{"formula": "monoclinic Au1 Ga2 In1", "sg": "P21/m, monoclinic", "xc": "r2SCAN", "permittivity at 633 nm (ε1)": -26, "permittivity at 633 nm (ε2)": 34}
{"formula": "rhombohedral Ag4 Bi1 F8", "sg": "R-3m, rhombohedral", "xc": "r2SCAN", "mean Bader basin volume (Ag) [Å³]": 18.4, "mean Bader basin volume (Bi) [Å³]": 18.1, "mean Bader basin volume (F) [Å³]": 15.5}
{"formula": "rhombohedral N8 Na4 U3 Zr1", "sg": "R-3m, rhombohedral", "xc": "r2SCAN", "energy above hull [meV/atom]": 6, "cohesive energy [eV/atom]": 5.32, "density [g/cm³]": 7.25, "formation energy with spin-orbit coupling [eV/atom]": -1.316}
{"formula": "monoclinic Br4 F2 K2 Re1", "sg": "C2/m, monoclinic", "xc": "r²SCAN+rVV10", "quadrupole coupling size (Re) [MHz]": 1102, "highest NQR line (Re) [MHz]": 331, "field gradient Vzz (Br) [×10²¹ V/m²]": 29.8, "field gradient's asymmetry (Br)": 0.08, "quadrupole coupling size (Br) [MHz]": 223, "highest NQR line (Br) [MHz]": 111}
{"formula": "LaRhPdGe2", "sg": "P4/nmm", "xc": "r2SCAN", "states at the Fermi level per eV per atom of its element (La 5d)": 0.72, "states at the Fermi level per eV per atom of its element (La 4f)": 0.080, "states at the Fermi level per eV per atom of its element (Rh 4d)": 0.46, "states at the Fermi level per eV per atom of its element (Pd 4d)": 0.35, "states at the Fermi level per eV per atom of its element (Ge 4s)": 0.037, "states at the Fermi level per eV per atom of its element (Ge 4p)": 0.49}
{"formula": "tetragonal Al2 Pd9 Sn1", "sg": "P4/mmm, tetragonal", "xc": "r2SCAN", "states at Fermi level with spin-orbit coupling [per eV per atom]": 0.70}
{"formula": "triclinic C12H8O3", "sg": "P-1, triclinic", "xc": "r²SCAN+rVV10", "elastic constant (C24) [GPa]": 2.1, "elastic constant (C25) [GPa]": 2.0, "elastic constant (C26) [GPa]": 0.4, "elastic constant (C34) [GPa]": -5.1, "elastic constant (C35) [GPa]": 4.5, "elastic constant (C36) [GPa]": -2.9}
{"formula": "CuSe2O5", "sg": "Pbcn", "xc": "r²SCAN shifted to the HSE06 gap", "refractive index at 589 nm (along a)": 2.07, "refractive index at 589 nm (along b)": 2.13, "refractive index at 589 nm (along c)": 2.06}